Q: What does r2SCAN+SOC give for a neutral Nb-on-V antisite in Nb2VAu2 (space group I4/mmm) (25-atom cell, from the pure elements) (remark: doubtful: it includes the strain energy of another functional's geometry)?
A: The formation energy is -0.1 eV.

Q: What does optB86b-vdW give for the neutral point defect V_O (next to 4 Cd and 2 Mg) in orthorhombic MgCdO2 (space group Pmmn, No. 59) (32-atom supercell, referenced to the pure elements) (remark: doubtful: it includes the strain energy of another functional's geometry)?
A: The formation energy is 3.7 eV.

Task: estimate the DFT-r2SCAN result for the neutral point defect V_U in orthorhombic UH2O4 (space group Cmce, No. 64) (56-atom supercell, referenced to the pure elements).
Answer: formation energy 16.5 eV

Task: estimate the HSE06+D3(BJ) result for the neutral point defect O_i in trigonal Nb2W2S7Te (space group P3m1, No. 156) (36-atom supercell, referenced to the pure elements) (remark: doubtful: it includes the strain energy of another functional's geometry).
Answer: formation energy -2.3 eV

Q: What does MACE-MPA-0 (machine-learned potential) give for the neutral point defect V_Pt (site 3 of 4) in tetragonal Mg2Pt9Ga (space group P4/mmm, No. 123) (24-atom supercell, referenced to the pure elements)?
A: The formation energy is 1.7 eV.

Q: What does MACE-MPA-0 (machine-learned potential) give for the neutral point defect Te_Ge in rhombohedral Y8Ge3SbTe4 (space group R-3m, No. 166) (32-atom supercell, referenced to the pure elements)?
A: The formation energy is -0.9 eV.

Q: What does r2SCAN+rVV10 give for the neutral point defect S_As in monoclinic Sn4AsSeS2 (space group P2/m, No. 10) (32-atom supercell, referenced to the pure elements)?
A: The formation energy is -1.0 eV.

Q: What does DFT-PBEsol give for the neutral point defect V_Bi in tetragonal EuBi2O4Br (space group P4/mmm, No. 123) (32-atom supercell, referenced to the pure elements)?
A: The formation energy is 5.4 eV.

Task: estimate the DFT-PBEsol result for the neutral point defect As_i in triclinic InGa6AsSb6 (space group P1, No. 1) (42-atom supercell, referenced to the pure elements).
Answer: formation energy 1.8 eV

Q: What does SCAN+rVV10 give for the neutral point defect V_O (next to 1 Ta and 1 Ti) in monoclinic MgTiTa2O8 (space group C2, No. 5) (24-atom supercell, referenced to the pure elements) (remark: doubtful: it includes the strain energy of another functional's geometry)?
A: The formation energy is 5.6 eV.

Task: estimate the optB88-vdW result for the neutral point defect V_W in tetragonal TiWMo2Si8 (space group P4/mmm, No. 123) (48-atom supercell, referenced to the pure elements) (remark: doubtful: it includes the strain energy of another functional's geometry).
Answer: formation energy 3.3 eV

Task: estimate the DFT-PBEsol result for the neutral point defect V_P in orthorhombic CdSiAsP (space group I212121, No. 24) (32-atom supercell, referenced to the pure elements).
Answer: formation energy 2.6 eV